Crystal & Symmetry & Case & Functional & Remark & Work function [eV] \\
\hline
(100) Mn$_2$Ga$_5$ surface & #127 & 8.7 Å film & r²SCAN+rVV10 & - & 4.21 \\
(11$\bar{2}$0) Ba$_2$PdGe surface & #160 & 6.7 Å film & DFT-r2SCAN & - & 2.58 \\
(100) Pd$_3$In surface & #59 & 4.6 Å film & mBEEF & doubtful & 4.81 \\
(10$\bar{1}$0) Mg$_2$Au$_4$CuSn surface & #166 & 6.6 Å film & DFT-PBEsol & - & 4.27 \\
(110) LiNbOsSn surface & #216 & 6.7 Å film & DFT-HSE06 & - & 3.98 \\
(11$\bar{2}$0) Cr$_2$TaNbC$_4$ surface & #166 & 7.7 Å film & HISS & - & 4.39 \\
BaIrRhCu & R3m & (11-20) surface, 4.3 Å film & DFT-HSE06 & doubtful & 3.80 \\
CaSn$_2$ & - & (10$\bar{1}$0) thin film, about 12 Å thick, with Pb for the outermost Sn & HSEsol & doubtful: this k-mesh is coarse for a metal & 4.26 \\
(10$\bar{1}$0) MgYAl surface & #194 & 4.4 Å film & HSEsol & - & 3.17 \\
(10$\bar{1}$1) Ca$_4$Ga$_2$Al surface & #166 & 4.4 Å film & v2-sregTM & - & 2.32 \\
Mg2Sc3Ni2 & - & (110) film, about 11 Å thick (on the ordered crystal's own axes) & DFT-HSE06 & doubtful & 3.61 \\
Ni2GaGe2 & Pmmn & (100) surface, 8.0 Å film & HISS+SOC & doubtful & 4.76 \\
(0001) Mg$_3$Hf$_3$Zr surface & #176 & 9.9 Å film & N12 & - & 3.83 \\
TiRu$_2$Ni$_3$Al$_4$ & - & (110) thin film, about 8 Å thick, with Ag for the outermost Al & DFT-HSE06 & - & 4.56 \\
Rb$_3$Bi & - & (110) thin film, about 10 Å thick, with K for the outermost Rb & DFT (LDA) & doubtful & 2.97 \\
(010) Sc$_6$IrCo$_5$ surface & #65 & 19.7 Å film & DFT-r2SCAN & - & 4.03 \\